Computed values

When a Cl atom (bonded to Mo, and to In of the surface) of intact adsorbed MoO2Cl2 on clean bixbyite In<sub>2</sub>O<sub>3</sub>(111) surface (at a coverage of 0.56/nm²) is calculated with r2SCAN on r2SCAN+rVV10 geometries (remark: at best metastable, as a reacted form is lower), the Bader charge of Cl (ground state) is -0.61 e, the Bader charge of Cl (with the core hole, counting its charge) is 0.04 e and the adsorbate's gain of Bader electrons with the core hole (which overstates the charge transfer) is 0.23.